DFT results

| crystal | symmetry | case | functional | remark | result |
|---|---|---|---|---|---|
| NbScO4 | Cmmm, no. 65 | - | r2SCAN | doubtful: it includes the strain energy of another functional's geometry | ΔEf -3.35 eV per atom |
| LiSbSe2 | Pmmn | - | PBE | - | ΔEf -0.63 eV per atom |
| ordered ZnSe0.5Te0.5 | P3m1, no. 156 | - | Stillinger-Weber (force field) | - | bulk modulus K 78 GPa |
| Au2PtPd | P-6m2, no. 187 | (4+4) SL | PBEsol | - | average DOS within approximately ±0.4 eV of the Fermi level 0.650 states/eV per atom |
| TiSiGe2 | P-4m2, no. 115 | (1+1) SL | PBE | - | ρ_calc 3.872 g/cm³; avg. NN distance rNN 2.461 Å; length of lattice vector a 3.932 Å; c-axis lattice parameter 6.135 Å; average distance d_avg from Si to the 4 nearest atoms 2.428 Å; average distance d_avg from Ti to the 4 nearest atoms 2.563 Å |
| Al4Ni3CoSi4 | P2_1/m, no. 11 | (4+4) SL | LDA | - | average DOS within approximately ±0.4 eV of the Fermi level 0.354 states/eV per atom |
| ordered In0.75Ga0.25Te0.5S0.5 | P3m1, no. 156 | - | r²SCAN+D3(BJ) | - | ΔEf -0.50 eV per atom |
| SnS2 | - | nanosheet | HSE06 | - | calculated bandgap 2.41 eV |